With HSE06 (partly with r2SCAN force constants) + T-matrix and Boltzmann transport, we obtain for Sc_Zn in B4 OZn (q = +1, defect density 1×10²⁰ cm⁻³, without phonon-carrier scattering) (remark: the same calculation in r2SCAN missed its lab check on dopants that give free carriers; the defect's scattering is probably a little low) an average inverse relaxation time for phonon-defect scattering at 1.5 THz (force-constant change ΔK only) of 1.2 ns⁻¹, an average inverse relaxation time for phonon-defect scattering at 2 THz (force-constant change ΔK only) of 3.8 ns⁻¹, an average inverse relaxation time for phonon-defect scattering at 3 THz (force-constant change ΔK only) of 19 ns⁻¹ and an average inverse relaxation time for phonon-defect scattering at 4 THz (force-constant change ΔK only) of 10 ns⁻¹.
Calculations on Li_In in bixbyite In2O3 (Ia-3, #206) (In(C2) site, q = -2, without phonon-carrier scattering, n_def = 1e20 cm⁻³) with HSE06 (partly with r2SCAN force constants) + T-matrix and Boltzmann transport (remark: the same calculation in r2SCAN missed its lab check on dopants that give free carriers; the defect's scattering is probably a little low; the change in the bonds probably reaches beyond the atoms calculated; rough, as an atom is too loosely held to be harmonic) yield an average inverse relaxation time for phonon-defect scattering at 0.5 THz (force-constant change ΔK only) of 0.23 ns⁻¹, an average inverse relaxation time for phonon-defect scattering at 1 THz (force-constant change ΔK only) of 150 ns⁻¹, an average inverse relaxation time for phonon-defect scattering at 1.5 THz (force-constant change ΔK only) of 49 ns⁻¹, an average inverse relaxation time for phonon-defect scattering at 2 THz (force-constant change ΔK only) of 50 ns⁻¹, an average inverse relaxation time for phonon-defect scattering at 3 THz (force-constant change ΔK only) of 42 ns⁻¹ and an average inverse relaxation time for phonon-defect scattering at 4 THz (force-constant change ΔK only) of 78 ns⁻¹.